Simulation summary

cubic LaAlO3 (Pm-3m); PET-OMAD-S (machine-learned potential); softest optical mode frequency at q = 0 (negative if unstable) 110.8 1/cm
SnZnSeTe (P4/mmm, tetragonal); PET-MAD-S 1.6 (machine-learned potential); softest optical mode frequency at q = 0 (negative if unstable) -102.6 1/cm
LuSbO4 (P21212, orthorhombic); SevenNet-0+D3(BJ) (machine-learned potential); softest optical mode frequency at q = 0 (negative if unstable) 95.70 1/cm
AlBNP (P-6m2, hexagonal); PBE+D3(BJ); softest optical mode frequency at q = 0 (negative if unstable) 49.97 1/cm